crystal  system  functional  remark  areal number density of film Al to electrode Pt contacts [per nm²]  closest Al(film)···Pt(electrode) contact [angstrom]  average Al(film)–Pt(electrode) contact distance [angstrom]
shorted capacitor of wurtzite Al0.67Sc0.33N (0001) on Pt(111) and under Hf-ended HfN(111)  8 cation planes thick, ordered alloy with zigzag chains of the rarer cation, fcc Pt and rock-salt HfN strained to fit the film, abrupt single-domain model, polarized toward the top interface, at the interface that the polarization points away from  r2SCAN+rVV10  not checked against measurements  21.7  3.00  3.03